First-principles data

With r²SCAN+D3(BJ), we obtain for Ag₂N₂C₂SO (Pm) (remark: doubtful: the cell and its end members may not have kept one structure) an AgNCO–AgNCS mixing energy (P21/m endmembers as reference) of 33.05 meV per atom.